DFT results

TaS2, sheet, two layers, turned 180°, S over S by PBE+D3(BJ) => electronic DOS in a window of about ±0.2 eV centered on the Fermi energy 0.486 states/eV per atom, bilayer binding energy 0.384 J m⁻²
Tl2PbGeTe2, sheet, two layers, turned 180°, Te over Tl by PBE+D3(BJ) => electronic DOS in a window of about ±0.2 eV centered on the Fermi energy 0.099 states/eV per atom, bilayer binding energy 0.382 J m⁻²
ZrCl, sheet, two layers, turned 180°, Cl over Cl by DFT (LDA) (remark: doubtful) => electronic DOS in a window of about ±0.2 eV centered on the Fermi energy 0.251 states/eV per atom
VSSe, sheet by PBE+D3(BJ) (remark: doubtful) => electronic DOS in a window of about ±0.2 eV centered on the Fermi energy 0.881 states/eV per atom
TaSe2, sheet, two layers, turned 180°, Se over a hollow by LDA (VWN) => electronic DOS in a window of about ±0.2 eV centered on the Fermi energy 0.793 states/eV per atom
FeBr2, sheet, two layers, turned 180°, Br over Br by DFT (LDA) => electronic DOS in a window of about ±0.2 eV centered on the Fermi energy 1.018 states/eV per atom, spin polarization near the Fermi level -100 %, max. atomic spin moment ms 3.442 μ_B
GaSb, sheet, two layers, turned 180°, Sb over Ga by rev-vdW-DF2 => electronic DOS in a window of about ±0.2 eV centered on the Fermi energy 0.420 states/eV per atom, bilayer binding energy 0.467 J m⁻²
InAuSe2, sheet, two layers, turned 180°, Au over Se by PBE+D3 => electronic DOS in a window of about ±0.2 eV centered on the Fermi energy 0.147 states/eV per atom